Compound & Symmetry & Case & Method & Remark & Result \\
\hline
ordered Cd0.4Zn0.6S0.2Se0.8(100) slab & C2 & slab thickness = 9.1 Å & HSE06 & - & conduction band minimum below the vacuum level 4.10 eV \\
MgAu4Zn2Al & R-3m & Pb substituting for Al (Pb_Al), site fraction 1/4 & HSE06 & doubtful: it includes the strain energy of another functional's geometry & ΔE_sub 1.61 eV \\
Mn2FeSn & F-43m & (110) surface, 8.4 Å film & HSE06 & - & net spin moment 2.76 μ_B/atom \\
Hf4ZrC2N3 & I4mm & neutral C-on-N antisite (C_N) (site 3 of 3), periodic cell with 50 atoms & HISS & - & density of states within about 0.4 eV of the Fermi energy 0.192 states/eV per atom \\